orthorhombic Cu<sub>2</sub>PtNiSr<sub>4</sub>P<sub>4</sub> (Imm2), +1% isotropic strain within the (001) plane; PBEsol; volume: 20.5 Å³ per atom